Simulation summary

Q: What does vdW-DF-cx give for Au substituting for Hg in Mg3HgSe4 in Pmn21 (1 in 4) (remark: doubtful: it includes the strain energy of another functional's geometry)?
A: The substitutional energy is 2.11 eV.

Q: What does AM05 give for Cd substituting for Al (next to 4 Rh and 4 Ru) in Ru3RhAl4 in P4/mmm (1 in 16) (remark: doubtful: it includes the strain energy of another functional's geometry)?
A: The substitutional energy is 2.69 eV.

Task: estimate the LDA result for As substituting for Nb in ferroelectric LiNbO3 in R3c (1 in 8) (remark: doubtful: it includes the strain energy of another functional's geometry).
Answer: substitutional energy 5.93 eV

Q: What does SevenNet-l3i5 (machine-learned potential) give for a substitutional arsenic impurity at the iron site (As_Fe) (next to 8 Fe) in cubic Fe11Si5 in Pm-3m, no. 221 (1 of 22 replaced)?
A: The substitutional energy is 0.42 eV.

Q: What does r2SCAN give for a substitutional indium impurity at the silicon site (In_Si) in tetragonal HfNi2Si2 in I4/mmm, no. 139 (1 of 10 replaced)?
A: The substitutional energy is 2.53 eV.

Task: estimate the HSE06 result for a substitutional lanthanum impurity at the potassium site (La_K) in cubic K2HfTaO6 in Fm-3m, no. 225 (1 of 8 replaced).
Answer: substitutional energy -10.17 eV

Task: estimate the SevenNet-l3i5 (machine-learned potential) result for a substitutional yttrium impurity at the strontium site (Y_Sr) (site 2 of 4) in triclinic Sr7Ca3 in P-1, no. 2 (1 of 21 replaced).
Answer: substitutional energy 0.63 eV

Task: estimate the SevenNet-0 (machine-learned potential) result for a substitutional gold impurity at the tin site (Au_Sn) in 4H-SnS2 in P63mc, no. 186 (1 of 18 replaced) (remark: doubtful: it includes the strain energy of another functional's geometry).
Answer: substitutional energy 2.13 eV

Q: What does optB86b-vdW give for a substitutional molybdenum impurity at the titanium site (Mo_Ti) in MoSi2-type Ti2Pd in I4/mmm, no. 139 (1 of 18 replaced) (remark: doubtful: it includes the strain energy of another functional's geometry)?
A: The substitutional energy is 1.06 eV.

Task: estimate the PBEsol result for Nb substituting for Ta in Hf2Ta2CN3 in P-3m1 (1 in 8).
Answer: substitutional energy -0.04 eV

Task: estimate the LDA result for a substitutional sulfur impurity at the arsenic site (S_As) (site 1 of 2) in tetragonal Al4As3Sb in I-42m, no. 121 (1 of 15 replaced) (remark: doubtful: it includes the strain energy of another functional's geometry).
Answer: substitutional energy 0.04 eV

Task: estimate the PET-OMat-S (machine-learned potential) result for a substitutional tin impurity at the rhodium site (Sn_Rh) in L12 TaRh3 in Pm-3m, no. 221 (1 of 24 replaced).
Answer: substitutional energy 0.59 eV